Computed values

[evGW@r²SCAN] ordered Mg₀.₇₅Zn₀.₂₅Se₀.₅S₀.₅ (space group Pm, no. 6), 2:2 superlattice: theoretical VBM–CBM gap = 4.43 eV
[GGA-PBEsol] HfNbPt₂Ge₂ (space group Pmn2₁, no. 31): theoretical VBM–CBM gap = 0.00 eV
[GGA-PBEsol] SnPbTe₂ (space group P4/nmm, no. 129), 2:2 superlattice: cell volume per atom = 32.3 A^3/atom
[GGA-PBEsol] Zr2SnPt (space group C2/m), 4 + 4 superlattice: mean bond length at the Sn site for 9-fold coordination = 2.961 angstrom, mean bond length at the Pt site for 9-fold coordination = 2.850 angstrom
[GGA-PBEsol] PdNiGe (space group P4/nmm, no. 129): D(E) averaged from about 0.4 eV below to about 0.4 eV above EF = 0.223 states/eV per atom
[r²SCAN] CoIn₂ (space group I4/mcm, no. 140) (remark: doubtful): formation energy per atom = 0.05 eV/atom
[r²SCAN] LuSe (space group P6₃/mmc, no. 194): formation energy per atom = -1.79 eV/atom
[BEEF-vdW] V₂InC (space group P6₃/mmc, no. 194): formation energy per atom = -0.34 eV/atom
[GGA-PBEsol] LaZrScSi (space group Amm2, no. 38), 1:1 superlattice: formation energy per atom = -0.43 eV/atom
[r²SCAN] VGe2 (space group I4/mmm): cell volume per atom = 14.5 A^3/atom
[r²SCAN] YSc₂Pd₃ (space group P4/mmm, no. 123): formation energy per atom = -0.92 eV/atom
[r²SCAN] Li₂AgAuP₄ (space group P1, no. 1), 2:2 superlattice: theoretical VBM–CBM gap = 0.39 eV